Calculated properties

Mo3Ru (space group Fm-3m) | RPBE (remark: doubtful: the cell and its end members may not have kept one structure) | enthalpy of mixing ΔH_mix with respect to pure Im-3m molybdenum and Im-3m ruthenium 16.13 meV atom⁻¹